Computed values

We ran rev-vdW-DF2//r2SCAN+rVV10 on the reaction MoCl5 → MoCl5* (between the inhibitors) at a full inhibitor layer of aniline (bound by aniline → C6H6N* + ½ H2; 3.7 per nm²) on bare Cu(110) slab (in-plane cell area 1.08 nm²) (remark: not checked against measurements) and found that its reaction energy (from the separated reactants to the adsorbed products) is -0.97 eV.
When the reaction F* + Hf(MeCp)2Me(OMe) → Me* + Hf(MeCp)2F(OMe) (Hf(MeCp)2Me(OMe) = methoxo(methyl)bis(methylcyclopentadienyl)hafnium) on non-crystalline SiO₂ with an areal fluorine density of 4.1 atoms nm⁻² (in-plane cell area 1.45 nm²) is calculated with r2SCAN+rVV10 (remark: this method missed its lab check on barriers; a lower path may exist; one patch of a glass that a learned potential made; the slab has a lower form), the transition-state energy (relative to the separated reactants) is 0.31 eV.
We ran r2SCAN+rVV10 on the reaction O-H* + ZrCp(NMe2)3 → O-Zr(C5H5)(NMe2)2* + HNMe2 (ZrCp(NMe2)3 = (cyclopentadienyl)tris(dimethylamido)zirconium) at a full inhibitor layer of (dimethylamino)trimethylsilane (bound by SiMe3(NMe2) + H* → SiC3H9* + C2H7N; 2.5 per nm²) on amorphous HfO₂ film surface with an areal OH density of 6.7/nm² (in-plane cell area 1.19 nm²) (remark: not checked against measurements; a surface atom is drawn up, over an unknown barrier; an unconfirmed saddle; one patch of a glass that a learned potential made) and found that its transition-state energy (relative to the separated reactants) is 1.21 eV and its activation barrier (from the adsorbed state) is 1.99 eV.
We ran transition-state theory on r2SCAN+rVV10 on tricarbonyl(trimethylenemethane)ruthenium adsorbed on a full inhibitor layer of aniline (bound by aniline → C6H6N* + ½ H2; 4.0 per nm²) on Ru(0001) + (2×2)-O_hcp at θ = 1/4 (1.76 nm² surface unit cell, gas-phase pressure of 10 Pa) (remark: not checked against measurements; with estimated vibrations) and found that its log10 of the equilibrium fractional coverage by the intact molecule, ignoring reactions (250 °C) is -9.3.